{"formula": "Hf2ZrSSe5", "sg": "P3m1", "xc": "r2SCAN+D3(BJ)", "density [g/cm^3]": 6.503, "average nearest-neighbor distance [Å]": 2.646, "unit-cell edge length a [Å]": 3.741, "lattice constant c [Å]": 18.43, "mean distance between the zirconium site and the 6 closest atoms [Å]": 2.680}
{"formula": "copper zinc tin sulphide (Cu2ZnSnS4)", "sg": "I-42m, no. 121", "xc": "r²SCAN", "density [g/cm^3]": 4.603, "average nearest-neighbor distance [Å]": 2.321, "unit-cell edge length a [Å]": 5.405, "lattice constant c [Å]": 10.85, "d_min(Sn–any atom) [Å]": 2.441, "experiment": "density = 4.54 g/cm³ (kesterite, powder, measured density, not X-ray, direct density measurement), a = 5.427, c = 10.848 Å (kesterite, powder, X-ray diffraction)"}
{"formula": "Al3Ir2Rh", "sg": "Cmmm, no. 65", "case": "+2% (001) biaxial strain", "xc": "PBEsol+SOC", "near-Fermi-level density of states (DOS, window half-width ≈ 0.2 eV) [states/eV per atom]": 0.387}
{"formula": "BiNaSe2", "sg": "R3m, no. 160", "xc": "r2SCAN-L", "E_form [eV atom⁻¹]": -0.80}